Q: What does r2SCAN meta-GGA give for the (01-12) surface of Ba3CdTa2O9 (P-3m1) (ending in half a plane of O over BaTa)?
A: The outer atoms move out from slab middle (O) is 0.34 Å.

Task: estimate the r2SCAN meta-GGA result for the (10$\bar{1}$1) facet of BaPt (#194) (outermost layer a half-occupied layer of Pt, subsurface Ba).
Answer: outer atoms move out from slab middle (Pt) -0.49 Å